Simulation summary

## MnCo3 (space group P-6m2), (11-20) surface, 4.9 Å film
PBEsol results
remark: doubtful: the cells may differ in a second way, such as a distortion that only some of them made, so their differences needn't come from the stated change
surface formation energy: 3.18 J m⁻²